Calculations on a Re-for-Ti substitution (Re_Ti) in AlB2-type titanium diboride (on 1 of 8 sublattice sites) with DFT-r2SCAN yield a mean density of states in a window of roughly ±0.4 eV centred on E_F of 0.238 states/eV per atom.
Calculations on the (110) surface of MgPd2Cu in Fm-3m (4.3 Å film) with r²SCAN+SOC yield a mean density of states in a window of roughly ±0.2 eV centred on E_F of 0.279 states/eV per atom.
Calculations on the (101) intermetallic Ba2Rh surface in P42/mnm, tetragonal (film thickness 7.7 Å) with DFT (LDA) (remark: doubtful: it includes the strain energy of another functional's geometry) yield a surface energy σ of 0.5 J/m2.
With DFT-r2SCAN, we obtain for CoRuNi4Cu6 in Cm (remark: doubtful: it includes the strain energy of another functional's geometry) an alloy formation enthalpy from the Pm parent compounds RuNi2Cu3 and CoNi2Cu3 of 3.182 meV per atom.